[transition-state theory on ωB97M-V//r2SCAN+rVV10] methylated amorphous SiO2 as a model for SiOCH, with 2.8 Si–CH3 nm⁻² and 1.4 OH nm⁻², reaction OH* + APTES → C9H22NO3Si* + H2O (APTES = (3-aminopropyl)triethoxysilane), supercell area 1.45 nm², p_gas = 10 Pa (remark: r2SCAN+rVV10 missed its lab check on sticking probabilities; one patch of a glass that a learned potential made; the slab may have a lower form; with estimated vibrations): log10 of the net rate per site in s⁻¹, ignoring competing reactions (150 °C) = -9.6, log10 of the net rate per site in s⁻¹, ignoring competing reactions (250 °C) = -8.8, log10 of the net rate per site in s⁻¹, ignoring competing reactions (350 °C) = -8.3, log10 of the net rate per site in s⁻¹, ignoring competing reactions (450 °C) = -7.9
[transition-state theory on r2SCAN+rVV10] hydroxylated m-ZrO2(-111) surface (4.5 bridging OH/nm²), reaction O-[C4H12NSi]* + MoO2Cl2 → O-MoOCl2(O[C4H12NSi])* at a full inhibitor layer of bis(dimethylamino)dimethylsilane (bound by SiMe2(NMe2)2 + H* → SiC4H12N* + C2H7N; 2.3 per nm²), less one molecule per cell,, supercell area 1.33 nm², p_gas = 10 Pa (remark: not checked against measurements; other bonds change too; the product can fall back, so it assumes a further step that takes 1 s; with estimated vibrations): log10 of the net rate per site in s⁻¹, ignoring competing reactions (250 °C) = -19.7, log10 of the net rate per site in s⁻¹, ignoring competing reactions (400 °C) = -15.3, log10 of the net rate per site in s⁻¹, ignoring competing reactions (550 °C) = -12.5
[transition-state theory on optB88-vdW//r2SCAN+rVV10] W(110) (clean surface), reaction [C2H6N]* + Ru(EtCp)2 → EtCp* + [C2H6N]Ru(EtCp) (Ru(EtCp)2 = bis(ethylcyclopentadienyl)ruthenium) at a full inhibitor layer of bis(dimethylamino)dimethylsilane (bound by SiMe2(NMe2)2 → SiC4H12N* + C2H6N*; 1.3 per nm²), supercell area 1.48 nm², p_gas = 10 Pa (remark: not checked against measurements; from a constrained structure, not a true saddle; the final products' energy is unknown; with estimated vibrations): log10 of the net rate per site in s⁻¹, ignoring competing reactions (150 °C) = -45.4, log10 of the net rate per site in s⁻¹, ignoring competing reactions (250 °C) = -37.1, log10 of the net rate per site in s⁻¹, ignoring competing reactions (350 °C) = -31.4
[transition-state theory on optB88-vdW//r2SCAN+rVV10] a-HfO2 with an OH site density of 6.7 sites/nm², reaction MoCl5 → MoCl4* + Cl* at a full inhibitor layer of acetylacetone (enol) (bound by Hacac + OH* → C5H7O2* + H2O; 3.3 per nm²), less one molecule per cell,, supercell area 1.19 nm², p_gas = 10 Pa (remark: not checked against measurements; from a constrained structure, not a true saddle; one patch of a glass that a learned potential made; other bonds change too; the product can fall back, so it assumes a further step that takes 1 s; the top may be a constrained point on the way into the layer; with estimated vibrations): log10 of the net rate per site in s⁻¹, ignoring competing reactions (250 °C) = 1.8, log10 of the net rate per site in s⁻¹, ignoring competing reactions (400 °C) = -1.4, log10 of the net rate per site in s⁻¹, ignoring competing reactions (550 °C) = -3.6
[transition-state theory on rev-vdW-DF2//r2SCAN+rVV10] clean (100) surface of TiN, reaction [C2H3O2]* + Ru(tmm)(CO)3 → [C2H3O2]Ru(tmm)(CO)2* + CO (Ru(tmm)(CO)3 = tricarbonyl(trimethylenemethane)ruthenium) at a full inhibitor layer of acetic acid (bound by AcOH → C2H3O2* + ½ H2; 5.6 per nm²), less one molecule per cell,, supercell area 1.78 nm², p_gas = 10 Pa (remark: not checked against measurements; an upper limit; from a constrained structure, not a true saddle; other bonds change too; the final products' energy is unknown; the true top may be higher; with estimated vibrations): log10 of the net rate per site in s⁻¹, ignoring competing reactions (150 °C) = -16.0, log10 of the net rate per site in s⁻¹, ignoring competing reactions (250 °C) = -13.0, log10 of the net rate per site in s⁻¹, ignoring competing reactions (350 °C) = -11.0
[transition-state theory on r2SCAN+rVV10] amorphous Al2O3 with 7.2 OH per nm², reaction OctSH → C8H17S* + H* (by S-H scission; OctSH = 1-octanethiol), 2.22 nm² cell, gas at 10 Pa (remark: this method missed its lab check on sticking probabilities; one patch of a glass that a learned potential made; the product can fall back, so it assumes a further step that takes 1 s; the slab has a lower form; with estimated vibrations): log10 of the net rate per site in s⁻¹, ignoring competing reactions (150 °C) = -8.3, log10 of the net rate per site in s⁻¹, ignoring competing reactions (250 °C) = -9.8, log10 of the net rate per site in s⁻¹, ignoring competing reactions (350 °C) = -10.9, log10 of the net rate per site in s⁻¹, ignoring competing reactions (450 °C) = -11.6
[transition-state theory on rev-vdW-DF2//r2SCAN+rVV10] Ru(0001) (clean surface), reaction Hhfac → hfac* + H* (by O-H scission; Hhfac = hexafluoroacetylacetone (enol)), supercell area 1.01 nm², p_gas = 10 Pa (remark: this method missed its lab check on sticking probabilities; with estimated vibrations): log10 of the net rate per site in s⁻¹, ignoring competing reactions (150 °C) = 4.2, log10 of the net rate per site in s⁻¹, ignoring competing reactions (250 °C) = 4.2, log10 of the net rate per site in s⁻¹, ignoring competing reactions (350 °C) = 4.2, log10 of the net rate per site in s⁻¹, ignoring competing reactions (450 °C) = 4.1
[transition-state theory on optB88-vdW//r2SCAN+rVV10] amorphous Si3N4 with 4.3×10¹⁴ cm⁻² NH2 and 4.3×10¹⁴ cm⁻² NH, reaction N-H* + MoO2Cl2 → N-MoO2Cl* + HCl at a full inhibitor layer of butyltrihydroxysilane (bound by Si(nBu)(OH)3 + NH2* → SiC4H11O3* + NH3; 3.4 per nm²), less one molecule per cell,, supercell area 1.16 nm², p_gas = 10 Pa (remark: not checked against measurements; an unconfirmed saddle; its edge-sharing tetrahedra may be unusually reactive; one patch of a glass that a learned potential made; the reference layer relaxed to a lower form; the separated products may be too high; the slab has a lower form; with estimated vibrations): log10 of the net rate per site in s⁻¹, ignoring competing reactions (250 °C) = 3.2, log10 of the net rate per site in s⁻¹, ignoring competing reactions (400 °C) = 2.9, log10 of the net rate per site in s⁻¹, ignoring competing reactions (550 °C) = 2.7
[transition-state theory on rev-vdW-DF2//r2SCAN+rVV10] Cu2O(100) with 5.6 bridging OH/nm² (model of native copper oxide), reaction AlMe3 → C3H8Al* + H* (by C-H scission; AlMe3 = trimethylaluminium), supercell area 1.43 nm², p_gas = 10 Pa (remark: this method missed its lab check on sticking probabilities; a by-product's leaving isn't counted; a lower path may exist; the product can fall back, so it assumes a further step that takes 1 s; with estimated vibrations): log10 of the net rate per site in s⁻¹, ignoring competing reactions (150 °C) = -5.6, log10 of the net rate per site in s⁻¹, ignoring competing reactions (250 °C) = -7.2, log10 of the net rate per site in s⁻¹, ignoring competing reactions (350 °C) = -8.3, log10 of the net rate per site in s⁻¹, ignoring competing reactions (450 °C) = -9.1
[transition-state theory on rev-vdW-DF2//r2SCAN+rVV10] Mo(110) (clean surface), reaction SiMe3Cl → SiMe3* + Cl* (SiMe3Cl = chlorotrimethylsilane), supercell area 1.12 nm², p_gas = 10 Pa (remark: this method missed its lab check on sticking probabilities): log10 of the net rate per site in s⁻¹, ignoring competing reactions (150 °C) = 3.7, log10 of the net rate per site in s⁻¹, ignoring competing reactions (250 °C) = 3.1, log10 of the net rate per site in s⁻¹, ignoring competing reactions (350 °C) = 2.7, log10 of the net rate per site in s⁻¹, ignoring competing reactions (450 °C) = 2.2
[transition-state theory on optB88-vdW//r2SCAN+rVV10] amorphous WO3 with 4.1 × 10¹⁴ OH/cm² (model of W native oxide), reaction Ru(tmm)(CO)3 → Ru(tmm)(CO)2* + CO (Ru(tmm)(CO)3 = tricarbonyl(trimethylenemethane)ruthenium) at a full inhibitor layer of butylphosphonic acid (bound by BuPO3H2 + OH* → PC4H10O3* + H2O; 1.4 per nm²), supercell area 1.46 nm², p_gas = 10 Pa (remark: not checked against measurements; an unconfirmed saddle; one patch of a glass that a learned potential made; with estimated vibrations): log10 of the net rate per site in s⁻¹, ignoring competing reactions (150 °C) = -9.6, log10 of the net rate per site in s⁻¹, ignoring competing reactions (250 °C) = -7.9, log10 of the net rate per site in s⁻¹, ignoring competing reactions (350 °C) = -6.7
[transition-state theory on optB88-vdW//r2SCAN+rVV10] Cu(111) (clean surface), reaction Hf(NMe2)4 → C8H23HfN4* + H* (by C-H scission; Hf(NMe2)4 = tetrakis(dimethylamido)hafnium) at a full inhibitor layer of hexanethiol (bound by HexSH → C6H13S* + ½ H2; 6.1 per nm²), less one molecule per cell,, supercell area 1.48 nm², p_gas = 10 Pa (remark: not checked against measurements; a structure isn't fully relaxed; a surface atom is drawn up, over an unknown barrier; from a constrained structure, not a true saddle; includes a rearrangement of the surface; the final products' energy is unknown; the inhibitors move aside, over an unknown barrier; with estimated vibrations): log10 of the net rate per site in s⁻¹, ignoring competing reactions (150 °C) = -29.7, log10 of the net rate per site in s⁻¹, ignoring competing reactions (250 °C) = -25.0, log10 of the net rate per site in s⁻¹, ignoring competing reactions (350 °C) = -21.9
[transition-state theory on r2SCAN+rVV10] a-Ta2O5 with an OH site density of 4.7 sites/nm², reaction O-[C4H12NSi]* + MoCl5 → O-MoCl4* + [C4H12NSi]Cl at a full inhibitor layer of bis(dimethylamino)dimethylsilane (bound by SiMe2(NMe2)2 + H* → SiC4H12N* + C2H7N; 3.1 per nm²), less one molecule per cell,, supercell area 1.27 nm², p_gas = 10 Pa (remark: not checked against measurements; an unconfirmed saddle; one patch of a glass that a learned potential made; other bonds change too; the adsorbed precursor is ionized, so this holds only at about one per cell; the slab has a lower form; with estimated vibrations): log10 of the net rate per site in s⁻¹, ignoring competing reactions (250 °C) = -8.6, log10 of the net rate per site in s⁻¹, ignoring competing reactions (400 °C) = -7.0, log10 of the net rate per site in s⁻¹, ignoring competing reactions (550 °C) = -5.9